DFT results

When a 5-layer stack of WS2 in AbA BcB AbA BaB AcA stacking (sites lettered from the bottom, anions in capitals) is calculated with r2SCAN+rVV10, the lattice const. (fixed to the 1L value) is 3.173 angstrom.

We ran optB86b-vdW on an 8-layer stack of MoSe2 in AbA BcB CaC AbA BcB CaC AbA BcB stacking (sites lettered from the bottom, anions in capitals) (remark: not checked against measurements) and found that its lattice const. (fixed to the 1L value) is 3.291 angstrom, its interlayer binding energy per interface is 24.98 meV/Å^2, its electrostatic potential of the top vacuum region relative to the bottom one is -367.1 mV and its out-of-plane 2D polarization (positive upward) is -3.250 pC/m.

We ran optB86b-vdW on a 5-layer stack of BN in Ab Bc Ca Bc Ca stacking (site letters run upward through the stack, cations lowercase and anions uppercase) (remark: not checked against measurements) and found that its lattice const. (fixed to the 1L value) is 2.510 angstrom, its interlayer binding energy per interface is 25.54 meV/Å^2, its electrostatic potential of the top vacuum region relative to the bottom one is 285.2 mV and its out-of-plane 2D polarization (positive upward) is 2.525 pC/m.

We ran LDA on an antiparallel ZrSe2 homobilayer switching from AbC AcB to AbC BaC stacking by interlayer sliding (out-of-plane pressure of 2 GPa, stacking labeled bottom to top, anions in uppercase) (remark: not checked against measurements) and found that its lattice const. (fixed to the 1L value) is 3.709 angstrom, its monolayer C11^2D is 70.2 N/m and its monolayer C12^2D is 13.5 N/m.

When an antiparallel bilayer of ZrSe2 on GaSe sliding from AbbA BaC to AbbA CbA stacking (stacking sequence read from the bottom up, capital letters denote anions, lattice-matched by strain) is calculated with optB86b-vdW (remark: not checked against measurements), the lattice parameter is 3.768 angstrom, the Δ(V_vac,top − V_vac,bottom) is -59.7 mV and the switchable 2D polarization (half the absolute change in out-of-plane dipole moment per unit area) is 0.264 pC/m.

When a 5-layer stack of MoS2 in AbA BaB CbC BcB CbC stacking (site letters run upward through the stack, cations lowercase and anions uppercase) is calculated with r2SCAN+rVV10, the lattice const. (fixed to the 1L value) is 3.171 angstrom.

When a bilayer of α-In2Se3 (fourfold side down) on α-In2Se3 (fourfold side up) sliding from AcBbA BaAcB to AcBbA CbBaC stacking (site letters run upward through the stack, cations lowercase and anions uppercase) is calculated with optB86b-vdW (remark: not checked against measurements), the lattice const. (fixed to the 1L value) is 4.047 angstrom.

When a stack of α-In2Se3-type In2S3 (fourfold side down), α-In2Se3-type In2S3 (fourfold side down) and α-In2Se3-type In2S3 (fourfold side up) (bottom to top) in AbBcA BaAcB AcBbA stacking (sites lettered from the bottom, anions in capitals) is calculated with LDA (remark: not checked against measurements), the lattice const. (fixed to the 1L value) is 3.824 angstrom.

When a MoS2/WS2/WS2 trilayer with AbA BaB AbA stacking (bottom to top) (stacking sequence read from the bottom up, capital letters denote anions, lattice-matched by strain) is calculated with r2SCAN+rVV10 (remark: not checked against measurements), the lattice parameter is 3.173 angstrom, the equibiaxial strain in the MoS2 layer is 0.05 %, the equibiaxial strain in the WS2 layer is -0.02 %, the interlayer binding energy per interface is 22.33 meV/Å^2, the electrostatic potential of the top vacuum region relative to the bottom one is 31.5 mV and the out-of-plane 2D polarization (positive upward) is 0.279 pC/m.

When a bilayer of α-In2Se3-type Ga2S3 (fourfold side down) on α-In2Se3-type Ga2S3 (fourfold side up) sliding from AcBbA BcCaB to AcBbA CaAbC stacking (sites lettered from the bottom, anions in capitals) is calculated with r2SCAN+rVV10 (remark: not checked against measurements), the lattice const. (fixed to the 1L value) is 3.593 angstrom, the magnitude of the electrostatic potential step across a lone α-In2Se3-type Ga2S3 layer on this lattice is 1.596 V, the Δ(V_vac,top − V_vac,bottom) is 10.0 mV, the switchable 2D polarization (half the absolute change in out-of-plane dipole moment per unit area) is 0.044 pC/m, the interlayer adhesion energy is 15.94 meV/Å^2 and the monolayer C11^2D is 107.8 N/m.

We ran optB86b-vdW on a 5-layer stack of WSe2 in AbA BcB CbC AcA CbC stacking (site letters run upward through the stack, cations lowercase and anions uppercase) (remark: not checked against measurements) and found that its lattice const. (fixed to the 1L value) is 3.297 angstrom, its interlayer binding energy per interface is 24.98 meV/Å^2, its electrostatic potential of the top vacuum region relative to the bottom one is -50.7 mV and its out-of-plane 2D polarization (positive upward) is -0.449 pC/m.

When a 3-layer stack of GaSe in AbbA CaaC AbbA stacking (sites lettered from the bottom, anions in capitals) is calculated with rev-vdW-DF2 (remark: not checked against measurements), the lattice const. (fixed to the 1L value) is 3.783 angstrom, the interlayer binding energy per interface is 15.62 meV/Å^2, the electrostatic potential of the top vacuum region relative to the bottom one is 0.0 mV and the out-of-plane 2D polarization (positive upward) is 0.000 pC/m.